crystal	space group	theory	remark	result	measured
Cr2W2O9	P21/c	r2SCAN	-	largest atomic moment 2.26 μB; magnetisation 0.00 T; lead of parallel spins over the best other order -43.8 meV per magnetic atom	-
hexagonal CoNiIr3In2	P63/mmc	r2SCAN	-	largest atomic moment 2.12 μB; magnetisation 0.49 T; size of the spin polarisation at Fermi level 41 %; lead of parallel spins over the best other order 21 meV per magnetic atom	-
orthorhombic ZrMnB4	Pbam	r2SCAN	-	largest atomic moment 1.83 μB; magnetisation 0.00 T; size of the spin polarisation at Fermi level 0.00 %; lead of parallel spins over the best other order -7.6 meV per magnetic atom	-
monoclinic Zn2Ti2O5	Cm	r2SCAN+U	the magnetic order is undecided	largest atomic moment 0.18 μB; magnetisation 0.00 T; size of the spin polarisation at Fermi level 25 %; lead of parallel spins over the best other order 0.0 meV per magnetic atom	-
orthorhombic Y5B	Pmc21	r2SCAN	the magnetic order is undecided	largest atomic moment 0.41 μB; magnetisation 0.21 T; size of the spin polarisation at Fermi level 1 %; lead of parallel spins over the best other order 0.0 meV per magnetic atom	-
monoclinic BaLa2MnO6	P21	r2SCAN+U	-	largest atomic moment 2.65 μB; magnetisation 0.00 T; lead of parallel spins over the best other order -2 meV per magnetic atom	-
trigonal GeIrF8	P3121	r2SCAN+rVV10	the magnetic order is undecided	largest atomic moment 0.44 μB; magnetisation 0.03 T; lead of parallel spins over the best other order -1 meV per magnetic atom	-
tetragonal Nb2VO3	P4/mmm	r2SCAN	-	largest atomic moment 1.30 μB; magnetisation 0.00 T; size of the spin polarisation at Fermi level 0.00 %; lead of parallel spins over the best other order -4 meV per magnetic atom	-
orthorhombic Li6TiSi	Pmmn	r2SCAN	the magnetic order is undecided	largest atomic moment 0.11 μB; magnetisation 0.01 T; size of the spin polarisation at Fermi level 1 %	-
monoclinic YFeSiO5	C2/c	r2SCAN	-	largest atomic moment 3.71 μB; magnetisation 0.00 T; lead of parallel spins over the best other order -198 meV per magnetic atom	-
tetragonal Fe2PdAs2	I4/mmm	r2SCAN	the magnetic order is undecided	largest atomic moment 2.31 μB; magnetisation 0.63 T; size of the spin polarisation at Fermi level 20 %; lead of parallel spins over the best other order 3 meV per magnetic atom	-
tetragonal VCu2Zn	I4/mmm	r2SCAN	-	largest atomic moment 1.51 μB; magnetisation 0.00 T; size of the spin polarisation at Fermi level 0.00 %; lead of parallel spins over the best other order -130 meV per magnetic atom	-
triclinic In3O5	P1	r2SCAN	the magnetic order is undecided	largest atomic moment 0.32 μB; magnetisation 0.02 T; lead of parallel spins over the best other order 0.0 meV per magnetic atom	-
rhombohedral Ca3TiO4	R-3m	r2SCAN+U	-	largest atomic moment 1.28 μB; magnetisation 0.00 T; lead of parallel spins over the best other order -109 meV per magnetic atom	-
orthorhombic CrVTe4	Pnma	r2SCAN+rVV10	-	largest atomic moment 3.20 μB; magnetisation 0.00 T; lead of parallel spins over the best other order -43 meV per magnetic atom	-
rhombohedral U3N5	R-3m	r2SCAN	-	largest atomic moment 1.06 μB; magnetisation 0.33 T; size of the spin polarisation at Fermi level 100 %; lead of parallel spins over the best other order 63 meV per magnetic atom	-
CaTiP2O6	P-1	r2SCAN+U	-	largest atomic moment 0.72 μB; magnetisation 0.00 T; lead of parallel spins over the best other order -2 meV per magnetic atom	-
ScNbMo2	Fm-3m	r2SCAN	the magnetic order is undecided	largest atomic moment 0.19 μB; magnetisation 0.08 T; size of the spin polarisation at Fermi level 10 %; lead of parallel spins over the best other order 1 meV per magnetic atom	-
FeGa2Sn	P4/nmm	r2SCAN	-	largest atomic moment 2.70 μB; magnetisation 0.42 T; size of the spin polarisation at Fermi level 10 %; lead of parallel spins over the best other order 8 meV per magnetic atom	-
monoclinic NbVMn6	Pm	r2SCAN	the magnetic order is undecided	largest atomic moment 3.59 μB; magnetisation 0.30 T; size of the spin polarisation at Fermi level 10 %	-
monoclinic MnFeF5	C2/c	HSE06	-	largest atomic moment 4.16 μB; magnetisation 0.00 T; lead of parallel spins over the best other order -73 meV per magnetic atom	-
orthorhombic Cs3FeI5	Cmmm	r2SCAN+U+rVV10	-	largest atomic moment 3.58 μB; magnetisation 0.00 T; lead of parallel spins over the best other order -6 meV per magnetic atom	-
rock-salt CrTe	-	r2SCAN+rVV10	-	largest atomic moment 3.84 μB; magnetisation 1.01 T; size of the spin polarisation at Fermi level 100 %; lead of parallel spins over the best other order 45.9 meV per magnetic atom	CrTe (NiAs type, P63/mmc): ordered moment = 2.45 μB (for Cr); CrTe (rock salt, Fm-3m): saturation magnetisation = 0.0151 T (along [111], 300 K, approximate, 50 nm film on MgO(111), SQUID magnetometry)
tetragonal Mn2RuP	P4/mmm	r2SCAN	-	largest atomic moment 3.43 μB; magnetisation 0.00 T; size of the spin polarisation at Fermi level 0.00 %; lead of parallel spins over the best other order -160 meV per magnetic atom	-
TiVN2	Fd-3m	r2SCAN	-	largest atomic moment 1.40 μB; magnetisation 0.00 T; size of the spin polarisation at Fermi level 0.00 %; lead of parallel spins over the best other order -157 meV per magnetic atom	-
tetragonal TaFe2Rh	P4mm	r2SCAN	the magnetic order is undecided	largest atomic moment 3.13 μB; magnetisation 1.12 T; size of the spin polarisation at Fermi level 23 %; lead of parallel spins over the best other order 1 meV per magnetic atom	-
monoclinic ScTa3	C2/m	r2SCAN	the magnetic order is undecided	largest atomic moment 0.48 μB; magnetisation 0.10 T; size of the spin polarisation at Fermi level 0.00 %; lead of parallel spins over the best other order 0.0 meV per magnetic atom	-
Li3YMn2Zr2N6	Pc	r2SCAN	-	largest atomic moment 4.02 μB; magnetisation 0.00 T; lead of parallel spins over the best other order -252 meV per magnetic atom	-
orthorhombic Fe2GeO5	Pbam	HSE06	-	largest atomic moment 4.03 μB; magnetisation 0.00 T; lead of parallel spins over the best other order -201.9 meV per magnetic atom	-
K3TiMn2Sb3Te	Cm	r2SCAN+rVV10	-	largest atomic moment 4.28 μB; magnetisation 0.00 T; lead of parallel spins over the best other order -19 meV per magnetic atom	-
SrTi3O4	P21	r2SCAN+U	-	largest atomic moment 0.88 μB; magnetisation 0.00 T	-
rhombohedral NbSeF2	R32	r2SCAN+rVV10	the magnetic order is undecided	largest atomic moment 1.25 μB; magnetisation 0.00 T; size of the spin polarisation at Fermi level 95 %; lead of parallel spins over the best other order 0.0 meV per magnetic atom	-